Calculated properties

crystal, case, functional, remark, spin-up minus spin-down s-electron count in the atomic PAW sphere [electrons], p-electron spin moment of the atom within its PAW sphere [electrons], net spin of d character in the atom's projector augmented-wave sphere [electrons]
InGaZnO4 with an amorphous structure, "In atom (neighbours O at 2.08, 2.12, 2.18, 2.19 and 2.24 Å; nearest metal Zn at 3.24 Å; 4.14 Å from the defect) at an O vacancy (charge +1; the missing O was bonded to 2 In, 1 Ga and 1 Zn; nearest metals In at 1.8 Å, In at 2.1 Å, Ga at 2.1 Å, Zn at 2.7 Å and In at 3.1 Å)", HSE06 on r2SCAN geometries, a learned potential made the glass, 0.003, 0.000, 0.000